Q: What does r2SCAN give for Fe3Co4 (space group I4/mmm)?
A: The volume is 11.3 Å³/atom.

Q: What does r2SCAN give for ScNi15Zn4 (space group P4/mmm)?
A: The volume is 11.3 Å³/atom.